| formula | space group | case | method | remark | result |
|---|---|---|---|---|---|
| NbPt | Pmma | -1.6% uniaxial strain along [001] | SG4 | without LO-TO splitting | highest phonon wavenumber at q = 0 (without LO–TO splitting) 228 1/cm |
| orthorhombic GeTi | Cmcm | lattice fixed to that of ZrGe | HSE | - | lowest zone-centre optic mode frequency (negative when imaginary) -57.90 1/cm |
| tetragonal Cu4Li2Pt | I4/mmm | - | GGA-PBEsol | - | lowest zone-centre optic mode frequency (negative when imaginary) 59.92 1/cm; ab-plane electron-phonon resistivity at room temperature 7.034 micro-ohm cm; phonon-limited resistivity along the c axis at room temperature 7.218 micro-ohm cm; EPC constant λ 0.213; mean free path le of conduction electrons at room temperature 17.72 nm |
| rhombohedral BiFeO3 | R3c | -3% biaxial strain in the (0001) plane, other dimensions held | PBEsol+DMFT | - | largest long-lived d-shell local moment in the paramagnetic state 4.654 μ_B; largest instantaneous d-shell magnetic moment 4.685 μ_B |
| BeAg2I2Br2 | Fmm2 | - | HSE06+BSE | - | n_BSE(589 nm) 2.164 |
| tetragonal N4NbZr3 | I4/mmm | - | HSE | - | calculated bandgap 0.00 eV |
| cubic Al2In6O | Fm-3m | lattice fixed to that of Sc6Al2O | HSE | doubtful | D(E) averaged from about 0.2 eV below to about 0.2 eV above EF 0.343 states/eV per atom |
| monoclinic HfS4Sn | C2/m | - | r²SCAN+D3(BJ) | - | lowest zone-centre optic mode frequency (negative when imaginary) 46.94 1/cm |
| monoclinic Br4F4Pb3Sn | Cm | uniaxial strain ε = +1.6% along [010] | rVV10 | - | calculated bandgap 2.40 eV |
| trigonal Mo3Se2Te6Ti | P3m1 | uniaxial strain ε = -1% along [1-100] | LAK | - | calculated bandgap 0.00 eV |
| trigonal InNi2PdSb | P3m1 | pressure: 5 GPa | r²SCAN+rVV10 | - | D(E) averaged from about 0.2 eV below to about 0.2 eV above EF 0.483 states/eV per atom |
| hexagonal CHfSbTi | P63mc | - | HISS+SOC | - | D(E) averaged from about 0.2 eV below to about 0.2 eV above EF 0.423 states/eV per atom |
| trigonal Al3As4Sb | P3m1 | - | r²SCAN | - | volumetric mass density 4.100 g/cm³; nearest-neighbor distance averaged over all atoms 2.492 Å; a-axis length 4.031 Å; unit cell dimension c 14.46 Å; ⟨dNN⟩ (Sb site, 4-fold coordination) 2.840 Å |
| Ti2RuCu | P4/mmm | - | GGA-PBEsol | - | bulk modulus K 187 GPa |
| hexagonal MoS2Se2Ti | P-6m2 | - | vdW-DF3-opt2 | - | D(E) averaged from about 0.2 eV below to about 0.2 eV above EF 0.452 states/eV per atom |
| Ti2CuAl | Amm2 | on the lattice of Sc2CuAl | rev-vdW-DF2 | - | D(E) averaged from about 0.2 eV below to about 0.2 eV above EF 1.496 states/eV per atom; average electron speed at the Fermi level 1.828 10⁵ m/s |